r2SCAN run on TiAuIn [F4̄3m, cubic] finished: ΔE_f = -0.39 eV per atom
r²SCAN+D3(BJ)-ATM run on Rb₂PdOSe [Imm2, orthorhombic] finished: ΔE_f = -1.03 eV per atom
LDA run on Cu₂Sn [Fm3̄m, cubic] finished: ΔE_f = 0.26 eV per atom
PBEsol run on Y₂ZnGa₃Al₄ [P4̄m2, tetragonal] finished: ΔE_f = -0.37 eV per atom
PET-OMat-S (machine-learned potential) run on copper tantalum nitride [P4/mmm, tetragonal] finished: ΔE_f = -0.33 eV per atom
HSE06 run on Sc₆SbAs₃Se₂ [C2, monoclinic] finished: ΔE_f = -1.62 eV per atom
r2SCAN run on MgGeTe2 [P63mc] (remark: doubtful: it includes the strain energy of another functional's geometry) finished: ΔE_f = -0.40 eV per atom
MACE-MPA-0 (machine-learned potential) run on Pb₃Sn₂ZnTe₆ [C2/m, monoclinic] finished: ΔE_f = -0.33 eV per atom
PBEsol run on PtTiCu₂ [Cmmm, orthorhombic] finished: ΔE_f = -0.21 eV per atom
r²SCAN+rVV10 run on Ir₃NiSi₂ [P4̄m2, tetragonal] finished: ΔE_f = -0.53 eV per atom
r2SCAN run on Ir₂PdIn₂Ga [I4mm, tetragonal] finished: ΔE_f = -0.33 eV per atom
PBEsol run on La₂RuSe [R3̄m, rhombohedral] finished: ΔE_f = -0.89 eV per atom